Calculated properties

1. Ni₂Pd₃Cu₂Au (P4̄m2): r²SCAN maximum local magnetic moment 0.97 μ_B, magnetization 0.26 T, absolute value of the spin polarization at E_F 60 %, energy gain of the FM state over the most stable alternative spin configuration 30 meV per magnetic atom
2. Cu2ScTiS4 (P3m1): r²SCAN (remark: the magnetic order is undecided) maximum local magnetic moment 0.79 μ_B, magnetization 0.08 T, absolute value of the spin polarization at E_F 100 %, energy gain of the FM state over the most stable alternative spin configuration 0.4 meV per magnetic atom
3. VNiSb (Pnma): r²SCAN maximum local magnetic moment 2.29 μ_B, magnetization 0.00 T, absolute value of the spin polarization at E_F 0.00 %, energy gain of the FM state over the most stable alternative spin configuration -105 meV per magnetic atom
4. CeTiGe₂ (Cmcm): r²SCAN (remark: the magnetic order is undecided) maximum local magnetic moment 0.97 μ_B, magnetization 0.08 T, absolute value of the spin polarization at E_F 10 %, energy gain of the FM state over the most stable alternative spin configuration -2 meV per magnetic atom
5. Mn₂PtAl (Cmcm): r²SCAN maximum local magnetic moment 3.74 μ_B, magnetization 0.00 T, absolute value of the spin polarization at E_F 0.00 %, energy gain of the FM state over the most stable alternative spin configuration -69 meV per magnetic atom
6. MgFeGe (P4/nmm): PBEsol maximum local magnetic moment 1.21 μ_B, magnetization 0.00 T, absolute value of the spin polarization at E_F 0.00 %, energy gain of the FM state over the most stable alternative spin configuration -35 meV per magnetic atom
7. Lu₂RuO₅ (Pnma): r²SCAN maximum local magnetic moment 0.92 μ_B, magnetization 0.00 T, energy gain of the FM state over the most stable alternative spin configuration -27 meV per magnetic atom
8. ScZrMn₂Si₂ (P2₁/c): r²SCAN maximum local magnetic moment 3.31 μ_B, magnetization 0.00 T, absolute value of the spin polarization at E_F 0.00 %, energy gain of the FM state over the most stable alternative spin configuration -92 meV per magnetic atom
9. L12 TiCo₃: r²SCAN maximum local magnetic moment 1.33 μ_B, magnetization 0.71 T, absolute value of the spin polarization at E_F 93 %
10. ZrMnFe (P-4m2): r²SCAN maximum local magnetic moment 2.90 μ_B, magnetization 0.00 T, absolute value of the spin polarization at E_F 0.00 %, energy gain of the FM state over the most stable alternative spin configuration -36 meV per magnetic atom
11. CrFe3As3 (P21/m): r²SCAN+rVV10 (remark: the magnetic order is undecided) maximum local magnetic moment 2.96 μ_B, magnetization 0.00 T, absolute value of the spin polarization at E_F 0.00 %, energy gain of the FM state over the most stable alternative spin configuration -18 meV per magnetic atom
12. Lu₂VO₅ (Cmcm): r²SCAN+U maximum local magnetic moment 0.67 μ_B, magnetization 0.00 T, energy gain of the FM state over the most stable alternative spin configuration -30 meV per magnetic atom
13. HfNbNi₂ (R3m): r²SCAN (remark: the magnetic order is undecided) maximum local magnetic moment 0.14 μ_B, magnetization 0.02 T, absolute value of the spin polarization at E_F 0.00 %, energy gain of the FM state over the most stable alternative spin configuration 1 meV per magnetic atom
14. Ti4Mn2O (Fd-3m): r²SCAN maximum local magnetic moment 2.56 μ_B, magnetization 0.29 T, absolute value of the spin polarization at E_F 11 %, energy gain of the FM state over the most stable alternative spin configuration 25 meV per magnetic atom
15. FePtSi₂ (Pmn2₁): PBEsol (remark: the magnetic order is undecided) maximum local magnetic moment 0.25 μ_B, magnetization 0.00 T, absolute value of the spin polarization at E_F 0.00 %, energy gain of the FM state over the most stable alternative spin configuration -1 meV per magnetic atom
16. NaSr8Ta3O15 (P3): r²SCAN (remark: the magnetic order is undecided) maximum local magnetic moment 0.03 μ_B, magnetization 0.05 T
17. Cu₂FeAlO₄ (R3̄m): r²SCAN+U maximum local magnetic moment 3.97 μ_B, magnetization 0.00 T, energy gain of the FM state over the most stable alternative spin configuration -3 meV per magnetic atom
18. PtAu₂ZrO₅ (P1̄): r²SCAN (remark: the magnetic order is undecided) maximum local magnetic moment 0.15 μ_B, magnetization 0.02 T, absolute value of the spin polarization at E_F 49 %, energy gain of the FM state over the most stable alternative spin configuration 0.0 meV per magnetic atom
19. SrTiO2 (Pmma): r²SCAN+U maximum local magnetic moment 0.43 μ_B, magnetization 0.00 T, absolute value of the spin polarization at E_F 0.00 %, energy gain of the FM state over the most stable alternative spin configuration -21 meV per magnetic atom
20. CsCrAs (P4/nmm): r²SCAN maximum local magnetic moment 3.39 μ_B, magnetization 0.00 T, absolute value of the spin polarization at E_F 0.00 %, energy gain of the FM state over the most stable alternative spin configuration -5 meV per magnetic atom
21. CrMoF7 (P1): r²SCAN+U+rVV10 maximum local magnetic moment 2.40 μ_B, magnetization 0.00 T, energy gain of the FM state over the most stable alternative spin configuration -5 meV per magnetic atom
22. MnCo₂Ir (P4/nmm): r²SCAN maximum local magnetic moment 3.54 μ_B, magnetization 1.40 T, absolute value of the spin polarization at E_F 29 %, energy gain of the FM state over the most stable alternative spin configuration -50 meV per magnetic atom
23. CoTi2Te5 (P-1): r²SCAN+rVV10 maximum local magnetic moment 1.65 μ_B, magnetization 0.07 T, absolute value of the spin polarization at E_F 55 %, energy gain of the FM state over the most stable alternative spin configuration 10 meV per magnetic atom
24. MgAl4V3B4O16 (Pm): r²SCAN+U maximum local magnetic moment 2.25 μ_B, magnetization 0.00 T, energy gain of the FM state over the most stable alternative spin configuration -17 meV per magnetic atom